Simulation summary

| Formula | Symmetry | Case | Theory | Remark | Result | lab value |
|---|---|---|---|---|---|---|
| wurtzite gallium(III) nitride | P63mc | at 600 kelvin | r2SCAN meta-GGA | - | size of cubic forces relative to harmonic forces in per cent for classical thermal motion 20; four-phonon percentage of the total scattering rate of heat-carrying phonons 17; percentage contribution of tunneling to thermal conductivity 0.00 | - |
| BaSnSi2O6 | Cmcm | - | r2SCAN meta-GGA | - | formation energy per atom -2.83 eV atom⁻¹ | - |
| Tb2MgGe2 | P4/mbm | holes | HSE06 hybrid DFT | - | thermopower S with 1e+18 carriers/cm³ at 300 K 2 μV/K; thermopower S with 1e+19 carriers/cm³ at 300 K 2 μV/K; thermopower S with 1e+20 carriers/cm³ at 300 K 2 μV/K; thermopower S with 1e+21 carriers/cm³ at 300 K 2 μV/K | - |
| YAlSe3 | Pm | at 300 kelvin | r2SCAN+rVV10 | - | median group velocity of heat-carrying phonons along the direction of lowest thermal conductivity 0.91 km/s; median τ_ph (heat carriers, lowest-κ direction) 10 ps | - |
| SrAuO2 | C2/m | at 300 K | r2SCAN meta-GGA | - | phonon thermal conductivity 6.2 W/(m·K); κ_L (isotopically pure) 6.2 W/(m·K); lattice thermal conductivity at a crystallite size of 100 nm 4.2 W/(m·K); phonon thermal diffusivity 2.8 mm²/s; volumetric heat capacity at constant volume 2.22 MJ/(m³ K); heat-capacity-weighted mean anharmonic linewidth relative to frequency (%) 2.3 | - |
| La2MgCoO6 | R-3 | - | r2SCAN+U | - | formation energy per atom -2.88 eV atom⁻¹ | - |
| ZnCo2Te4 | Fd-3m | at 300 kelvin | r2SCAN meta-GGA | - | phonon frequency below which 50% of the heat is carried for a grain size of 100 nm 54 1/cm; phonon frequency below which 90% of the heat is carried for a grain size of 100 nm 117 1/cm | - |
| MgAl2Se4 | R-3m | - | r2SCAN+rVV10 | - | mean linear thermal expansivity at 1000 K 9.6 10⁻⁶/K; mean linear thermal expansivity at 1300 K 9.7 10⁻⁶/K | - |
| ordered Mg0.125Zn0.875O | Cm | - | r2SCAN meta-GGA | signs depend on the cell's orientation | d11 12.6 pC/N; d12 -6.2 pC/N; d13 -6.0 pC/N; d15 0.0 pC/N; d24 -0.3 pC/N; d26 -12.3 pC/N | - |
| Eu2PdSi3 | P6/mmm | - | r2SCAN meta-GGA | - | 298 K rms displacement ⟨u_c²⟩^(1/2) of europium atoms 0.082 angstrom; 298 K rms displacement ⟨u_⊥c²⟩^(1/2) of europium atoms 0.086 angstrom; 298 K rms displacement ⟨u_c²⟩^(1/2) of palladium atoms 0.099 angstrom; 298 K rms displacement ⟨u_⊥c²⟩^(1/2) of palladium atoms 0.073 angstrom; 298 K rms displacement ⟨u_c²⟩^(1/2) of silicon atoms 0.105 angstrom; 298 K rms displacement ⟨u_⊥c²⟩^(1/2) of silicon atoms 0.072 angstrom | - |
| epsilon-zinc(II) hydroxide | - | - | HSE06 hybrid DFT | - | optical dielectric constant 2.45; RI 1.56; optical birefringence 0.006; below-gap reflectance 0.049; electronic polarizability volume 4.04 Å³ per formula unit | refractive index = 1.5705 (at 589 nm, least principal value) |
| SrSb | P-62m | - | r2SCAN+rVV10 | - | mean Sr on-site force constant 63 N/m; mean Sb on-site force constant 76 N/m | - |
| cobalt(IV) oxide (CoO2) | C2/m | at 300 kelvin | r2SCAN+U+rVV10 | - | size of cubic forces relative to harmonic forces in per cent for classical thermal motion 12; four-phonon percentage of the total scattering rate of heat-carrying phonons 5; percentage contribution of tunneling to thermal conductivity 0.00 | - |
| copper(II) tungstate (CuWO4) | P-1 | at 600 kelvin | r2SCAN meta-GGA | - | size of cubic forces relative to harmonic forces in per cent for classical thermal motion 21; four-phonon percentage of the total scattering rate of heat-carrying phonons 18; percentage contribution of tunneling to thermal conductivity 14 | - |
| ordered Rb0.375K0.625H | R-3m | at 300 kelvin | r2SCAN meta-GGA | - | κ_L,a 2.1 W/(m·K); lattice thermal conductivity along the b axis 2.1 W/(m·K); lattice thermal conductivity along the c axis 2.1 W/(m·K) | - |
| In2SnTe | I-42d | holes | HSE06 + SOC | - | thermopower S with 1e+18 carriers/cm³ at 900 K -87 μV/K; thermopower S with 1e+19 carriers/cm³ at 900 K 187 μV/K; thermopower S with 1e+20 carriers/cm³ at 900 K 222 μV/K; thermopower S with 1e+21 carriers/cm³ at 900 K 89 μV/K | - |
| SrCuSeF | P4/nmm | - | HSE06 hybrid DFT | - | optical dielectric constant 4.97; RI 2.23; optical birefringence 0.331; below-gap reflectance 0.145; electronic polarizability volume 9.86 Å³ per formula unit | - |
| wurtzite-stannite copper cadmium germanium sulfide | Pmn21 | germanium 3d core state, reference: germanium, in space group 227 | r2SCAN meta-GGA | - | E_B referred to the valence-band maximum (VBM) 30.53 eV; core-level shift 1.17 eV; initial-state shift 1.01 eV; final-state relaxation component of ΔBE 0.16 eV | - |
| Pd5Se8 | F-43m | - | r2SCAN meta-GGA | - | lattice vibrational free energy at 50 K 28 meV atom⁻¹; lattice vibrational free energy at 100 K 24 meV atom⁻¹; lattice vibrational free energy at 200 K 4 meV atom⁻¹; lattice vibrational free energy at 298 K -28 meV atom⁻¹; lattice vibrational free energy at 600 K -168 meV atom⁻¹; lattice vibrational free energy at 1000 K -413 meV atom⁻¹ | - |
| Gd3GaO6 | Cmc21 | at 600 kelvin | r2SCAN meta-GGA | - | κ_L,a 2.6 W/(m·K); lattice thermal conductivity along the b axis 2.2 W/(m·K); lattice thermal conductivity along the c axis 3.2 W/(m·K) | - |
| BaCuSeF | P4/nmm | - | r2SCAN meta-GGA | - | max. polar LO freq. 355 1/cm | - |
| PbAs2O6 | P-31m | at 300 kelvin | r2SCAN meta-GGA | - | size of cubic forces relative to harmonic forces in per cent for classical thermal motion 11; four-phonon percentage of the total scattering rate of heat-carrying phonons 8; percentage contribution of tunneling to thermal conductivity 3 | - |
| neodymium aluminum oxide perovskite | R-3c | - | HSE06 hybrid DFT | - | optical dielectric constant 4.07; RI 2.02; optical birefringence 0.025; below-gap reflectance 0.114; electronic polarizability volume 6.41 Å³ per formula unit | - |
| SrSb2O4 | C2/m | electrons | r2SCAN + SOC | - | thermopower S with 1e+18 carriers/cm³ at 900 K -796 μV/K; thermopower S with 1e+19 carriers/cm³ at 900 K -598 μV/K; thermopower S with 1e+20 carriers/cm³ at 900 K -401 μV/K; thermopower S with 1e+21 carriers/cm³ at 900 K -210 μV/K | - |